At the DFT-r2SCAN level, ferruccite (BF₄Na) shows a bulk modulus of 29 GPa.

According to r2SCAN+rVV10, BaInAs in Pnma has a mean Bader basin volume (Ba) of 28.8 Å³, a mean Bader basin volume (In) of 28.4 Å³ and a mean Bader basin volume (As) of 37.7 Å³.

At the DFT-HSE06 level, CsZnAuS2 in Cmme shows a calculated band gap of 2.7 eV.

At the DFT-HSE06 level, Al₁₄Mg₃O₂₄ in Cm shows a calculated band gap of 6.4 eV.

At the DFT-r2SCAN level, K2TiH2F8 in P21/c shows an energy above hull of 1 meV/atom, a cohesive energy of 4.35 eV/atom and a density of 2.58 g/cm³.

According to DFT-r2SCAN, Ag₂Al₇CaY₂ in R3̄m has a states at the Fermi level of 0.39 per eV per atom.

At the DFT-r2SCAN level, Hf6AuSb2 in P-62m shows a nearest neighbours (Hf–Au) of 2.71 Å and a nearest neighbours (Hf–Sb) of 2.93 Å.

At the DFT-r2SCAN level, Al₃GaMg₂ in R3̄m shows a quadrupole coupling size (Ga) of 11.0 MHz, a highest NQR line (Ga) of 5.51 MHz, a field gradient Vzz (Al) of 0.67 ×10²¹ V/m², a field gradient's asymmetry (Al) of 0.99, a quadrupole coupling size (Al) of 2.39 MHz and a highest NQR line (Al) of 0.634 MHz.

At the r2SCAN+rVV10 level, Br₆CsIn₂La in R3 shows a volume of 39 Å³/atom.

According to DFT-r2SCAN, Nb12PdIn3 in Pmmm has a nearest neighbours (Nb–Nb) of 2.47 Å, a nearest neighbours (Nb–Pd) of 2.89 Å and a nearest neighbours (Nb–In) of 2.92 Å.

According to r2SCAN+rVV10, AsNi₂S₂ in P6₃/mmc has a reflectance (450 nm) of 60 %, a reflectance (550 nm) of 49 %, a reflectance (633 nm) of 52 % and a reflectance (650 nm) of 53 %.

According to DFT-r2SCAN, CInNbTa in P6̄m2 has a permittivity at 633 nm (ε1) of 8.7 and a permittivity at 633 nm (ε2) of 16.